Crystal	Case	Functional	Remark	+4/+3 trap level above the valence band edge of amorphous InGa₃Zn₂O₈ [eV]
C_O with added H near the a-HfO₂/a-InGa₃Zn₂O₈ interface	1.9 Å into the a-InGa₃Zn₂O₈ from interface 1	DFT-r2SCAN	one site in one model; a metastable level in HSE06; the glass itself may hold the carrier; the passivant doesn't stay bonded at the defect; includes a wider rearrangement of the stack; a lower state of another sort isn't counted; its depth differs with its charge; the same calculation in HSE06 missed its lab check	1.31
an O vacancy with added N near the interface of amorphous Al2O3 on amorphous InGa3Zn2O8	0.7 Å into the amorphous Al2O3 from interface 1	HISS	one site in one model; a metastable level in HSE06; includes a wider rearrangement of the stack; an unsure charge correction; its depth differs with its charge; the same calculation in HSE06 missed its lab check	3.16